First-principles data

DFT-HSE06 predicts that a near-interface Si dangling bond with one Ge and two Si back-bonds at SiO2-covered Si0.5Ge0.5(001) strained to Si (0.8 Å into the Si0.5Ge0.5 from interface 2, total charge 0, reaction: Si• + HCl → Si-Cl + H) (remark: one path at one site in one model; not checked against measurements) has a total-energy change from separated reactants to separated products of 1.26 eV.

HSE06 ΔSCF on r2SCAN+rVV10 geometries gives a C atom (in C2H5Zn; bonded to 3 H and C, and to Cu of the surface) of reacted ZnEt2 (split into C2H5Zn (on Cu and O) and C2H5O (with O from the slab, with no bond to the surface)) on pristine Cu2O (111) facet (surface coverage 0.81 nm⁻²) (remark: its lab check passed, but had no case like this; another termination may be more stable; the surface is metastable, as it has a lower form; includes a rearrangement of the slab; other products may be lower) a binding energy E_b of the carbon 1s level with respect to the vacuum level of the surface without adsorbates (calibrated to one measured line) of 290.45 eV.

r2SCAN+rVV10 gives a 3-atom Bi cluster on monolayer 1T-PtSe2 (unreacted with the surface) (remark: this method missed its lab check) an E(heaped or upright) − E(flat-lying) of 0.86 eV.

r2SCAN+rVV10 predicts that the band of the O-H stretch of hydrogen-bonded OH bonded to two Zn (one mode per cell) at the reacting site after the step O-H* + AlMe3 → O-AlMe2* + CH4 on amorphous InGaZnO4 with a surface OH density of 6.9 nm⁻² (in-plane cell area of 1.2 nm²) (remark: one small patch, and a learned potential made the glass; the product may have lower forms) has an average length of the bonds undergoing the stretching vibration of 0.974 Å, a Cartesian harmonic force constant k coupling the two atoms along their bond of 44.2 eV/Å² and a hydrogen-bonded H···O separation of 2.04 Å.